Calculated properties

## Ti3Cr3GeSiSb (P-6), double counting: fixed, bands: pbesol, kelvin: 600
PBEsol+DMFT at 600 K with a fixed double counting results
magnetic-ion contribution to the states at the poorer edge of the DMFT gap (0 if there is no gap or a wide band sets it): 0.00 %

## Ir3NiSb12 (R-3), double counting: fixed, bands: r2scan, kelvin: 600
r2SCAN+DMFT at 600 K with a fixed double counting results
magnetic-ion contribution to the states at the poorer edge of the DMFT gap (0 if there is no gap or a wide band sets it): 0.00 %